Calculated properties

aluminum tin sulfide (AlSnS$_2$) (R$\bar{3}$m, no. 166), (11$\bar{2}$0) facet, 5.2 Å thin film; DFT-r2SCAN; average nearest-neighbor distance 2.397 Å; geometric slab thickness excluding atomic radii 3.817 Å; min. internuclear distance 2.236 Å
Pd2Al, (001) film, about 15 Å thick, with Au for the outermost Pd; DFT-PBEsol; average nearest-neighbor distance 2.577 Å; thickness between the outermost atoms 13.24 Å; nearest-neighbour separation between a substitutional atom and the host film 2.664 Å